{"formula": "ordered W0.5Mo0.5STe", "sg": "#8", "case": "nanosheet, layer count 1", "xc": "HSE06", "remark": "doubtful", "electron affinity [eV]": 3.06}
{"formula": "Bi3SbTe6", "sg": "Pm", "case": "sheet, 2 layers", "xc": "PBE+D3(BJ)", "cleavage energy [J/m2]": 0.45}
{"formula": "ordered Mg0.5Zn0.5Sn0.5Si0.5O3", "sg": "#146", "xc": "GGA-PBE", "bulk modulus [GPa]": 103}
{"formula": "MnFeCo3Ni3 intermetallic", "sg": "#99", "xc": "r²SCAN", "lattice constant a [Å]": 3.533, "lattice constant c [Å]": 7.154}
{"formula": "indium monoantimonide (InSb)", "case": "(110) surface plane, 13.9 Å thick film", "observed": "ionisation energy 4.77 eV (single crystal, (110) face, photoelectric threshold)", "xc": "SCAN", "ionization energy [eV]": 4.60}
{"formula": "Au3CuSn4 intermetallic", "sg": "#12", "case": "(100) surface plane, 16.1 Å thick film", "xc": "PBE+D3", "density of states within about 0.2 eV of the Fermi level [states/eV per atom]": 0.438}
{"formula": "titanium niobium molybdenum nitride (TiNb2MoN4)", "sg": "#187", "case": "Bi-on-Mo substitution, on 1 of 4 sublattice sites", "xc": "GGA-PBE", "density of states within about 0.4 eV of the Fermi level [states/eV per atom]": 0.539}
{"formula": "indium gallium aluminum nitride (InGaAlN3)", "sg": "#4", "case": "(100) surface plane, 4.9 Å thick film", "xc": "HSE06@PBE", "ionization energy [eV]": 5.94}